Simulation summary

According to rVV10, 1T-CrTe2 [P-3m1] has a volume of 26.8 Å³ per atom.